tetragonal O$_{10}$Pb$_2$RbTa$_3$ (P4/mmm) by HSE → theoretical minimum direct energy gap 4.07 eV
LaMn3Cr4O12 (Im-3) by r2SCAN+U → theoretical minimum direct energy gap 1.87 eV
cubic Al$_2$S$_4$Zn (Fd-3m) by HSE → theoretical minimum direct energy gap 3.46 eV
orthorhombic AgPaSe$_3$ (Cmcm) by HSE → theoretical minimum direct energy gap 0.74 eV
B2O3 (Fdd2) by HSE → theoretical minimum direct energy gap 8.41 eV
monoclinic Ba$_5$I$_3$SbSn (Cm) by HSE → theoretical minimum direct energy gap 0.40 eV
tetragonal Cl$_3$Li$_5$O (P4/mmm) by HSE → theoretical minimum direct energy gap 7.09 eV
AlV2O4 (I41/amd) by r2SCAN+U → theoretical minimum direct energy gap 0.42 eV
triclinic B$_4$F$_{13}$K (P1) by HSE → theoretical minimum direct energy gap 10.56 eV
CsYCoO4 (R-3) by r2SCAN+U → theoretical minimum direct energy gap 1.93 eV
rhombohedral CrRbTe$_2$ (R3m) by r2SCAN+rVV10 → theoretical minimum direct energy gap 1.10 eV
tetragonal Cr$_4$F$_{13}$Tl$_3$ (I4/mmm) by HSE → theoretical minimum direct energy gap 3.51 eV